Simulation summary

| Compound | Symmetry | Case | Functional | Result | measured |
|---|---|---|---|---|---|
| tetragonal NbO2 | I4/mmm | - | r2SCAN+rVV10 | density 5.11 g/cm³; energy above competing phases 141 meV/atom; cohesive energy 6.85 eV/atom; states at Fermi level 0.41 per eV per atom | NbO2 (I41/a): density 5.9 g/cm³ (X-ray); NbO2 (tetragonal, I41/a): cohesive energy 6.9272 eV per atom (0 K) |
| monoclinic BaLa2Si2O8 | C2/c | - | DFT (r2SCAN) | energy of formation -3.4 eV per atom | - |
| cubic CoMn3N4 | Pm-3m | - | DFT (r2SCAN) | shear modulus 139 GPa; Young's modulus 347 GPa | - |
| tetragonal SrMg2Pd2 | I4/mmm | - | DFT (r2SCAN) | shear modulus 24 GPa; Young's modulus 64 GPa | - |
| hexagonal CaHf3C2N2 | P6_3/mmc | - | hybrid DFT (HSE06) | computed band gap 0.0 eV | - |
| cubic VW7(110) | Im-3m | - | DFT (r2SCAN) | surface energy 3.5 J/m² | - |
| rhombohedral WTe3O12 | R-3 | - | hybrid DFT (HSE06) | computed band gap 3.3 eV | - |
| Nb5Be2Si | I4/mcm | spin-orbit: if heavy | phonons alone in r2SCAN, at 300 K | phonon-limited resistivity at 300 K in r2SCAN, with any correction for spin-orbit coupling 77.41 μΩ cm; mean free path of electrons at 300 K in r2SCAN, with any correction for spin-orbit coupling 2.5 nm | - |
| cubic PtP3 | Im-3 | - | DFT (r2SCAN) | volume 17 Å³ per atom | - |
| orthorhombic Nb3GaC | Cmcm | - | DFT (r2SCAN) | shear modulus 99 GPa; Young's modulus 256 GPa | - |
| monoclinic La2B8O15 | P2/c | - | DFT (r2SCAN) | bulk modulus 189 GPa | - |
| trigonal CsCo2As2 | P-3m1 | - | r2SCAN+DMFT at 600 K with no U on the anions and a fixed double counting | daylight transmittance of a metal's 10 nm film by DMFT 49 %; paramagnet's gap in DMFT's optics 0.0 eV; weight of the conductivity under 0.5 eV by DMFT, as a share of the bands' 83 %; absorption coefficient at 5000 nm by DMFT 25.7 per μm; reflectance at 5000 nm by DMFT 79 %; solar absorptance of a flat surface by DMFT 54 % | - |
| triclinic FeS2O6 | P-1 | - | r2SCAN+U | shear modulus 19 GPa; Young's modulus 49 GPa | - |
| hexagonal TlBa3N3 | P6_3/m | - | hybrid DFT (HSE06) | computed band gap 1.1 eV | - |
| orthorhombic YTaOsPtSb2 | Pmn2_1 | - | DFT (r2SCAN) | density 11.46 g/cm³; energy above competing phases 69 meV/atom; cohesive energy 5.94 eV/atom | - |
| monoclinic Mg3W3Si4O10S6F2 | Cm | temperature: 300 | r2SCAN+rVV10 | mean lattice thermal conductivity with one isotope of each element at 300 K by the Boltzmann equation in r2SCAN 51.80 W/(m K); share of the heat-carrying phonons' scattering that is by four-phonon collisions at 300 K by the Boltzmann equation in r2SCAN 6.5 %; free path beyond which half of the heat is carried at 300 K by the Boltzmann equation in r2SCAN 196.0 nm | - |